DFT results

DFT-r2SCAN gives a neutral Ar interstitial in Cs2NaVI6 (space group P-3m1) (30-atom cell) (remark: doubtful: the cells may be in different spin or electronic states, so their differences needn't come from the stated change) a D(E) averaged from about 0.4 eV below to about 0.4 eV above E_F of 0.109 states/eV per atom.
DFT-PBEsol gives a neutral Bi monovacancy (V_Bi) (site 2 of 3) in Cu₂Bi₅O₁₂ (space group No. 12) (38-atom cell, from the pure elements) (remark: doubtful) an E_f of 4.71 eV.
DFT-HSE06 gives the (110) surface plane of ScZrRuIr (space group No. 216) (4.5 Å film) (remark: doubtful: it includes the strain energy of another functional's geometry) a surface formation energy of 2.12 J m-2.
MGGAC gives Li₃Ta₂NbCo₃Al₃ (space group No. 44) (remark: doubtful) a m_e* of 0.37 m0.